DFT results

Calculations on orthorhombic RaNiO2 (#63) with r2SCAN+rVV10 yield an enthalpy of formation of -2.02 eV atom⁻¹.
With r2SCAN, we obtain for thiospinel CuTi2S4 (Fd-3m) a net magnetization of 0.11 Bohr magnetons per atom.
Calculations on hexagonal Re3N (#187) with phonons alone in PBEsol, at 300 K yield an electron MFP at 300 K of 6.8 nm.
With r2SCAN+D4, averaged at 300 K, we obtain for rhombohedral GeCN2 (#166) a direction-averaged hole mass of 0.37 mₑ.